Simulation summary

dissociative ionization of gas-phase TeHBr by electron impact to give TeBr⁺ + H + 2e⁻; PBE0-D3(BJ)//ωB97X-D3(BJ) (remark: not checked against measurements); thermochemical threshold energy at 0 K 11.12 eV
the gas-phase dissociative electron attachment e⁻ + Y(tBu)Cl2 → YCl2⁻ + tBu; ωB97M-V//ωB97X-D3(BJ) (remark: not checked against measurements); thermochemical threshold energy at 0 K 0.96 eV
gas-phase dissociative ionization e⁻ + CoH(chd) → CoH + chd⁺ + 2 e⁻, chd: 1,3-cyclohexadiene; ωB97M-V//ωB97X-D3(BJ) (remark: not checked against measurements); thermochemical threshold energy at 0 K 9.43 eV
gas-phase ion-pair formation e⁻ + Pd(allyl)2 → Pd(allyl)⁺ + allyl⁻ + e⁻; r²SCAN-D4//ωB97X-D3(BJ) (remark: not checked against measurements); thermochemical threshold energy at 0 K 9.02 eV
gas-phase dissociative electron attachment e⁻ + SiMe3(SMe) → SiMe2(SMe) + CH3⁻; PBE0-D3(BJ)//ωB97X-D3(BJ) (remark: not checked against measurements); thermochemical threshold energy at 0 K 3.77 eV
the gas-phase ion-pair formation e⁻ + Te(OH)2 → Te(OH)⁺ + OH⁻ + e⁻; CCSD(T)//ωB97X-D3(BJ) (remark: not checked against measurements); thermochemical threshold energy at 0 K 9.70 eV
gas-phase dissociative ionization e⁻ + BMe(NH2) → BMe + NH2⁺ + 2 e⁻; r²SCAN-D4//ωB97X-D3(BJ) (remark: not checked against measurements); thermochemical threshold energy at 0 K 15.92 eV
gas-phase dissociative ionization e⁻ + Si(tBu)F3 → Si(tBu)F2⁺ + F + 2 e⁻; r²SCAN-D4//ωB97X-D3(BJ) (remark: not checked against measurements); thermochemical threshold energy at 0 K 14.23 eV